DFT results

formula & space group & case & theory & energy difference ΔE with respect to the unstrained lattice [meV/atom] & σ$_{uniaxial}$ (tensile > 0) [GPa] \\
\hline
GaBP$_2$ & R3m & ε_[1$\bar{1}$00] = +1.5%, uniaxial & rev-vdW-DF2 & 2.009 & 2.668 \\